Simulation summary

compound, symmetry, case, theory, remark, result, experiment
monoclinic Rb6AlSb3, "P21/m, no. 11", -, DD-r2SCANH, -, theoretical width of the largest electronic gap close to EF 1.364 eV; theoretical highest occupied to lowest unoccupied eigenvalue gap 1.364 eV, -
SiBi4Se7, P-3m1, "Te substituting for Bi (site 1 of 2), 1 in 12", r2SCAN+rVV10, -, theoretical width of the largest electronic gap close to EF 0.500 eV; theoretical highest occupied to lowest unoccupied eigenvalue gap 0.000 eV, -
rhombohedral Li4CuCl5, "R3m, no. 160", "neutral Cl vacancy defect (site 4 of 5), supercell of 40 atoms", BEEF-vdW, doubtful, theoretical width of the largest electronic gap close to EF 0.917 eV, -
chalcopyrite CuGaS2, I-42d, -, BEEF-vdW, -, theoretical width of the largest electronic gap close to EF 0.987 eV; theoretical highest occupied to lowest unoccupied eigenvalue gap 0.987 eV, "band gap = 2.43 eV (chalcopyrite, direct)"
monoclinic GaAl2B3N6, "Pm, no. 6", -, HSE06, -, theoretical width of the largest electronic gap close to EF 4.290 eV; theoretical highest occupied to lowest unoccupied eigenvalue gap 4.290 eV, -
orthorhombic BeCdSe2, "Pmn21, no. 31", "Mg on the Be site, site fraction 1/8", DD-r2SCANH, -, theoretical width of the largest electronic gap close to EF 2.825 eV; theoretical highest occupied to lowest unoccupied eigenvalue gap 2.825 eV, -
monoclinic LaAlSe3, "C2/m, no. 12", -, HSE06, -, theoretical width of the largest electronic gap close to EF 1.975 eV; theoretical highest occupied to lowest unoccupied eigenvalue gap 1.975 eV, -
orthorhombic Ga2AlN2P, "Imm2, no. 44", "neutral antisite Al on the P sublattice, supercell of 30 atoms", B3LYP, -, theoretical width of the largest electronic gap close to EF 1.928 eV; theoretical highest occupied to lowest unoccupied eigenvalue gap 1.928 eV, -